With GGA-PBEsol, we obtain for orthorhombic ordered Pb2Hf0.5Zr0.5SnO6 (Amm2) a harmonic mean of the directional hole effective masses of 0.631 m0.
With DFT-LDA, we obtain for monoclinic ordered PbS0.5Se0.5 (C2/m) a unit cell dimension a of 13.93 Å, a cell length b of 4.199 Å, a cell parameter along the c axis of 7.269 Å, a ρ of 8.334 g/cc, a mean NN distance of 2.949 Å and a lattice parameter β (conventional cell) of 99.98 degrees.
Calculations on a sheet of Ge4H with GGA-PBE yield an ionization potential of 4.4 eV.
With HSE06@PBE, we obtain for Ge2BiSb3Te8 (Pm) (remark: doubtful: the step to a band edge, which was taken from another method's bands, may not hold here) a calculated minimum direct band gap of 0.492 eV.
Calculations on Te substituting for Br in Cs2SnBr2I4 (I4/mmm) (1 in 8) with PBE0 yield a calculated energy of the lowest unoccupied state relative to the highest occupied state of 0.599 eV and a largest atomic spin magnetic moment of 0.918 Bohr magnetons.
Calculations on tetragonal Sc2Si3N4O3 (P-421m) with GGA-PBEsol yield a harmonic mean of the directional hole effective masses of 1.862 m0.
With DFT-LDA, we obtain for cubic NiMg (Pm-3m) a V/N of 13 Å³ per atom.
Calculations on orthorhombic HfTa2C3 (Immm) with PET-MAD-S 1.6 (machine-learned potential) yield a V/N of 11 Å³ per atom.